DFT results

1. trigonal Cs2LiAlCl6 (space group No. 164): BSE on r²SCAN linear dichroism of the Li K edge 2.20 Mb, depth of the Li K edge's first peak under the conduction band by the Bethe-Salpeter equation 0.1 eV